Computed values

Within r2SCAN meta-GGA, orthorhombic ZrBaNaF$_7$ [Pnma] is found to have a gap slope with pressure of 2.0 meV/GPa, a calculated gap slope with log volume of -0.10 eV, a calculated least direct gap slope with log volume of -0.17 eV and a hydrostatic bulk modulus of 52.1 GPa.